DFT results

MgZr2Rh (P4mm); PET-MAD-S 1.6 (machine-learned potential); formation energy per atom: -0.39 eV/atom